Computed values

crystal; space group; case; method; remark; result
Sb4Se3Te3; Pm, monoclinic; 2D sheet, 1 monolayer; HSE06@PBE; doubtful; conduction band minimum below the vacuum level 4.46 eV
Ga2TeSe; Cm, monoclinic; 2D sheet, 1 monolayer; PBE+D3; doubtful; ionization potential 5.06 eV
TiSSe; P3m1, trigonal; 2D sheet, 4L; DFT (LDA); -; density of states within about 0.2 eV of the Fermi energy 0.258 states/eV per atom
NaPb; P4/mmm, tetragonal; (110) slab, thickness t = 4.8 Å; DFT-PBE; -; density of states within about 0.2 eV of the Fermi energy 0.757 states/eV per atom